DFT results

## Sc₄Zr₂ZnGaC₂ in I4/mmm
r²SCAN results
remark: doubtful: the cell and its end members may not have kept one structure
ΔE_mix vs. P4/mmm Sc₂ZrGaC and P4/mmm Sc₂ZrZnC: -13.84 meV per atom